## Sr2MnO4 (strontium manganese oxide) (space group I4/mmm, No. 139)
r2SCAN meta-GGA results
magnetic moment per atom: 0.0 μB per atom